1. chalcopyrite CdSnAs$_2$, +3% uniaxial strain along [110]: DFT (LDA) E(ε) − E(0) 5.366 meV per atom, uniaxial tensile stress (negative in compression) 2.088 GPa
2. LiZrSe$_2$ [P$\bar{3}$m1], +1.5% uniaxial strain along [0001]: DFT-r2SCAN (remark: without LO-TO splitting) highest optical phonon frequency at Γ 307 1/cm
3. SrGeP$_2$ [I$\bar{4}$2d]: DFT-HSE06 calculated band-gap energy 1.38 eV
4. Zr2N2Se [P-3m1]: DFT-r2SCAN calculated band-gap energy 0.66 eV
5. CuFe$_2$IO$_6$ [R3]: HISS (remark: doubtful: the cell is unstable against strain in DFT) C$_{11}$ 145.6 GPa, C$_{12}$ 144.4 GPa, C$_{13}$ 38.07 GPa, C$_{33}$ 121.6 GPa, C$_{44}$ -22.00 GPa
6. WAlN$_2$ [P3m1]: DFT-HSE06 enthalpy of formation -0.57 eV atom⁻¹
7. Be$_2$Hg$_2$ZnS$_5$ [I$\bar{4}$m2], -3.6% uniaxial strain along [110], other dimensions held: DFT-HSE06 calculated direct band gap 2.085 eV
8. ordered FeSn$_{0.5}$Si$_{1.5}$ [I4mm]: PET-OMat-S (machine-learned potential) transverse acoustic velocity v$_T$ in polycrystalline form 3.560 km s⁻¹, θ$_D$ from the mean sound velocity 486.6 K